Computed values

Formula, Space group, System, Functional, Calculated bandgap [eV], experimental value
TaVW₄Mo₂ intermetallic, P4̄m2, -, HSE06, 0.00, -
cooperite (platinum monosulfide), -, strained +1.5% in shear between [001] and [100], HSE06, 1.64, unstrained PtS (P42/mmc): optical gap 0.8 eV (298 K)